Calculated properties

PET-OMAD-S (machine-learned potential) predicts that SnPbCdZnK4 (Cm, No. 8) has a G_VRH of 8.08 GPa, a VRH Young's modulus of 20.25 GPa, a max. Γ phonon freq. (computed cell) of 206.4 cm⁻¹, an enthalpy of mixing ΔH_mix from the Amm2 end members K4Zn2PbSn and K4Cd2PbSn of 1.599 meV/atom, a Poisson's ratio ν_H in the Hill approximation of 0.253 and a longitudinal wave speed c_L in a polycrystal of 2.530 km/s. LDA predicts that AlCoMoTi (F-43m, No. 216) (remark: doubtful) has a G_VRH of 36.70 GPa, a VRH Young's modulus of 103.0 GPa, a c11 of 201.7 GPa, a c12 of 162.8 GPa, a c44 of 56.11 GPa and a Poisson's ratio ν_H in the Hill approximation of 0.402.